First-principles data

rhombohedral Zr2BAs [R-3m]
functional: r2SCAN
bulk modulus: 144 GPa

MnV3O5 [P-1]
functional: r2SCAN+U
largest atomic moment: 3.94 μB
lead of parallel spins over the best other order: -106 meV per magnetic atom